Simulation summary

- cubic intermetallic Be4CuZn in F-43m, no. 216, V_Cu^{0} defect, 48-atom cell, chemical potentials of the pure elements: DFT-PBE E_f 1.50 eV
- rock salt MgO: DFT-PBEsol bulk modulus B0 152 GPa; vs experiment: bulk modulus 160 GPa (periclase, single crystal, 298 K, adiabatic)
- orthorhombic Pt2GeSi in Pmc21, no. 26: PET-OMat-S (machine-learned potential) volume per atom 16.1 Å^3/atom
- AgCuIn2S4 in I-4, neutral Ag-on-Cu antisite, 32-atom cell, from the pure elements: PBE+D3(BJ) (remark: doubtful: it includes the strain energy of another functional's geometry) E_f 0.25 eV
- monoclinic bismuth tantalum sulfide (BiTaS4) in Cm, no. 8, nanosheet, 2L: DFT (r2SCAN) (remark: doubtful: the cells may differ in a second way, such as a distortion that only some of them made, so their differences needn't come from the stated change) average DOS within approximately ±0.2 eV of the Fermi level 0.251 states/eV per atom
- HfZr5C2N4 in Pm: DFT (r2SCAN) crystal density 8.031 g/cm^3, mean nearest-neighbor separation 2.292 Å, a 5.664 Å, b-axis lattice constant 3.265 Å, c lattice constant 7.990 Å, lattice angle β of the conventional cell 90.01 deg
- tetragonal scandium vanadium nitride (ScV4N5) in P4/mmm, no. 123, (101) face, 5.6-Å-thick slab: DFT-PBE (remark: doubtful: the cells may differ in a second way, such as a distortion that only some of them made, so their differences needn't come from the stated change) average DOS within approximately ±0.2 eV of the Fermi level 0.708 states/eV per atom
- KTl2Bi3S6 in C2/m: DFT (r2SCAN) heat of formation -0.66 eV/atom
- hexagonal MoTaCN in P-6m2, no. 187, (11-20) face, 4.4-Å-thick slab: DFT (r2SCAN) average DOS within approximately ±0.2 eV of the Fermi level 0.619 states/eV per atom
- Zr2CSn MAX phase in P63/mmc, no. 194, Cl_C defect, 1 of 8 replaced: DFT (r2SCAN) average DOS within approximately ±0.4 eV of the Fermi level 0.354 states/eV per atom
- tetragonal Zn2CdS2Se in I-4m2, no. 119, (100) face, 4.0-Å-thick slab: DFT (r2SCAN) ionization potential (IP) 6.03 eV
- NbWS4, neutral W-on-Nb antisite in a sheet, 36-atom cell: DFT-PBE WF 5.88 eV
- rhombohedral gallium aluminum phosphide (Ga3Al2P5) in R3m, no. 160, (11-20) face, 5.8-Å-thick slab: WC ionization potential (IP) 5.42 eV
- hexagonal tantalum niobium nitride (TaNb4N5) in P-6m2, no. 187: DFT (r2SCAN) average DOS within approximately ±0.4 eV of the Fermi level 0.112 states/eV per atom
- monoclinic tantalum tungsten sulfide (TaW3S8) in Cm, no. 8, nanosheet, 2L: DFT (LDA) average DOS within approximately ±0.2 eV of the Fermi level 0.290 states/eV per atom
- rhombohedral RbSbF6 in R-3, no. 148: HSE06@PBE computed largest spacing between adjacent energy levels near the Fermi level 7.485 eV, computed energy gap between occupied and unoccupied states 7.485 eV
- tetragonal GeSi3 in P-4m2, no. 115, O_i^{0} defect, Ge-rich limit, 32-atom supercell: revPBE (remark: doubtful: it includes the strain energy of another functional's geometry) E_f -2.15 eV
- orthorhombic WNb2CN2 in Amm2, no. 38, (010) face, 5.9-Å-thick slab: DFT-PBE computed Eg 0.00 eV
- GeSi2N4 in P21/m, (010) surface, 7.4 Å film: DFT-PBE computed Eg 1.11 eV
- Li4NH, (001)-oriented film, t ≈ 10 Å, outermost Li atoms replaced with Na: BLYP (remark: doubtful: the gap is so narrow that the bands may be crossed or inverted) computed Eg 0.13 eV
- gallium antimonide (GaSb), (11-20)-oriented film, t ≈ 8 Å, outermost Sb atoms replaced with P: PBE+D4 ionization potential (IP) 5.23 eV
- hexagonal tungsten nitride (WN) in P63mc, no. 186, Ga_W defect, 1 of 18 replaced: DFT-PBEsol substitution energy E_sub 1.30 eV
- GaAlPBr, nanosheet: DFT (r2SCAN) CBM depth below vacuum 4.91 eV
- CrSBr in Pmmn, sheet, 2 layers: LDA+U largest on-site spin moment 2.860 μB